| crystal | case | theory | remark | result |
|---|---|---|---|---|
| (100) LiF | ligand transfer F* + SiCl(CH3)3 → Cl* + SiF(CH3)3, which hands Cl to a top Li atom (originally bonded to 5 F), 1.18 nm² cell | HSE06-D3(BJ)//r2SCAN+rVV10 | not checked against measurements; the product has a lower form | ΔE_r from isolated reactants to desorbed products 1.47 eV; energy change on desorption of the gaseous product 1.30 eV |
| first transition state in the aqueous cleavage of the Si-N bond of Si(OSi(OH)3)(OH)2-NHSiH3 (a cluster model of nitride with silica on it) by two HF | 3 further explicit waters, etchant at 1 mol/L, its parts already together, associative path; at this point: Si-F forms and H transfer | B3LYP-D4/C-PCM | - | d(Si–N) for the bond to the leaving group 1.829 Å; imaginary frequency magnitude 147 cm^-1; d(Si–F) of the forming bond 2.375 Å; attack angle relative to the bond to the leaving group 174 ° |